Simulation summary

| compound | case | method | result |
|---|---|---|---|
| 4H-SiC | Re_Si, 4H polytype, charge +1, spin 1, on the quasi-cubic site of Si, about C3v symmetry, nucleus: C with 4 Si at 1.87 to 1.90 Å, 4.75 Å from the atom with the most spin, mean of 6 alike | HSE06 | ¹³C Fermi contact term a 1.44 MHz; axial component b of the carbon-13 hyperfine tensor (A∥ = a + 2b) 0.23 MHz; Voronoi spin population of the atom 0.002 electrons |
| diamond (C) | Si_C–Mg_C complex, charge -1, spin 1/2, about Cs symmetry, nucleus: C with 4 C at 1.52 to 1.55 Å, 4.33 Å from the atom with the most spin | HSE06 | ¹³C Fermi contact term a 18.3 MHz; axial component b of the carbon-13 hyperfine tensor (A∥ = a + 2b) 1.15 MHz; Voronoi spin population of the atom 0.012 electrons; site-projected net spin of s character (PAW sphere) 0.002 electrons; local p-channel spin population (PAW-sphere projection) 0.004 electrons |